{"formula": "GaSr2SbP", "sg": "P21/m", "case": "(100)-oriented surface, 20.9 Å film", "xc": "HSE06 hybrid DFT", "computed band gap [eV]": 0.00}
{"formula": "Ir2Cr", "sg": "P-62m", "case": "(10-10)-oriented surface, 18.5 Å film", "xc": "BLYP", "magnetic moment [μB per atom]": 0.16}
{"formula": "ordered Hg0.2Zn0.8Te", "sg": "I-4m2", "xc": "PET-MAD-S 1.6+D3(BJ) (machine-learned potential)", "remark": "without LO-TO splitting", "highest zone-center phonon [cm⁻¹]": 200}
{"formula": "Cu2Mg5Ca", "sg": "Immm", "case": "(010)-oriented surface, 12.3 Å film", "xc": "r2SCAN-L", "remark": "doubtful", "density of states within about 0.2 eV of the Fermi level [states/eV per atom]": 0.607}
{"formula": "Cd3Hg3S4Te2", "sg": "P3m1", "case": "As substituting for Te (site 1 of 2), 1 in 6", "xc": "r2SCAN+D4", "remark": "doubtful", "net spin moment of the cell [μB]": 0.000, "largest spin moment on one atom [μB]": 0.000}
{"formula": "ScCsS2", "sg": "P63/mmc", "case": "(11-20)-oriented surface, 5.7 Å film", "xc": "SOGGA", "electron affinity [eV]": 2.26}
{"formula": "NiNb3", "sg": "Pm-3n", "case": "platinum-on-nickel substitution, 1 in 8", "xc": "GGA-PBEsol", "density of states within about 0.4 eV of the Fermi level [states/eV per atom]": 1.122}
{"formula": "Cr2V", "sg": "Cmcm", "case": "(010)-oriented surface, 12.2 Å film", "xc": "r2SCAN meta-GGA", "density of states within about 0.2 eV of the Fermi level [states/eV per atom]": 0.755}